Computed values

1. PdCuTe3 (P2_1/m): r2SCAN+rVV10 Pd quadrupolar coupling constant CQ (absolute value) 5.39 MHz, highest Pd NQR frequency 1.43 MHz
2. CoCa3O6 (C2): r2SCAN+U mean Bader atomic volume of calcium 11.5 Å³, mean Bader atomic volume of cobalt 6.3 Å³, mean Bader atomic volume of oxygen 14.2 Å³
3. TiPd9In2 (P4/mmm): DFT (r2SCAN) G 55.5 GPa, elastic modulus (E) 150 GPa, Poisson's ratio ν 0.35, crystal density 11 g/cm3, bulk modulus 170 GPa, universal elastic anisotropy (AU) 1.4
4. VCoAsO6 (P-31c): r2SCAN+U G 70.7 GPa, elastic modulus (E) 185 GPa, Poisson's ratio ν 0.31, crystal density 5.17 g/cm3, bulk modulus 148 GPa, universal elastic anisotropy (AU) 0.55
5. GaCuPtMg (F-43m): DFT (r2SCAN) absorption cross section per unit volume of a small sphere in water from 400 to 700 nm 26 μm²/μm³, absorption cross section per unit volume of a small sphere in water from 700 to 1350 nm 1.6 μm²/μm³
6. BaRu2Ga9 (P6/mmm): DFT (r2SCAN) EFG Vzz (Ba) 0.04 ×10²¹ V/m², EFG Vzz (Ru) 4.99 ×10²¹ V/m², EFG asymmetry parameter η at the Ru site 0.00, Ru quadrupolar coupling constant CQ (absolute value) 55.5 MHz, highest Ru NQR frequency 16.7 MHz
7. TiVO3 (R-3): r2SCAN+U shifted to the HSE06 gap n⊥c (λ = 589 nm) 3.85, nc(589 nm) 5.08
8. C18H19NO (P-1): r2SCAN+rVV10 H–O nearest-neighbor distance 0.99 Å, C–H nearest-neighbor distance 1.08 Å, C–N nearest-neighbor distance 1.28 Å, closest C–C contact distance 1.38 Å
9. Rb3Sc2PaS6 (C2/m): r2SCAN+rVV10 number of 3p electrons per sulfur atom in filled states 4.9, occupied S 3p band centre relative to EF -4.30 eV
10. Sn2Zn3Ir2 (P6_3/mmc): DFT (r2SCAN) plasma energy 5.38 eV, rms electron group velocity at EF 6.91 ×10⁵ m/s, figure of merit ρ0λ 12.2 ×10⁻¹⁶ Ω m², ħω_p,min 3.95 eV, Drude plasma energy (maximum over directions) 5.96 eV, ρλ product along the best axis 10.0 ×10⁻¹⁶ Ω m²
11. HBO2 (P2_1/c): r2SCAN+rVV10 energy spacing of the two uppermost valence bands 0.00 eV
12. AuNiHf (Cmcm): DFT (r2SCAN) hafnium 5d density of states at the Fermi energy per eV per hafnium atom 0.40, nickel 3d density of states at the Fermi energy per eV per nickel atom 0.22, gold 5d density of states at the Fermi energy per eV per gold atom 0.038
13. Dy2C3O9 (I2_13): DFT (r2SCAN) V/N 13.4 Å³ per atom
14. Mo2Cs3Cl9 (P6_3/mmc): r2SCAN+U+rVV10 Curie–Weiss θ -303 K
15. CuPtPd (I4mm): DFT (r2SCAN) absorption cross section per unit volume of a small sphere in water from 400 to 700 nm 17 μm²/μm³, absorption cross section per unit volume of a small sphere in water from 700 to 1350 nm 3.2 μm²/μm³
16. Sc2MgHg (Fm-3m): DFT (r2SCAN) DOS(EF) 0.71 per eV per atom